C6H11N3O3 (space group P21) by r2SCAN+rVV10 shifted to the HSE06 gap => direct absorption edge (α = 1 μm⁻¹) 6.47 eV, calculated excess of the optical onset over the energy gap 0.25 eV, direct absorption edge (α = 10 μm⁻¹) 6.55 eV, absorption coefficient at 589 nm from direct transitions 0.00 per μm, theoretical maximum power conversion efficiency of a 0.5 μm thick solar cell from direct absorption 0.0 %
NiPtIrO$_6$ (space group P$\bar{3}$1c) by r2SCAN+U => Ni local moment -1.65 μ_B, Pt local moment 0.12 μ_B, Ir local moment 0.94 μ_B, O local moment 0.18 μ_B
LiTlNpS$_3$ (space group Cmcm) by DFT (r2SCAN) => electron mass parallel to the c-axis 1.6 m_e, conduction-band effective mass along a 3.7 m_e
quadruple perovskite Fe₄Cu₃ErO₁₂ by r2SCAN+U => O 2p PDOS per atom integrated over occupied states 5.1, band center ε_2p − E$_{VBM}$ of occupied O states -3.07 eV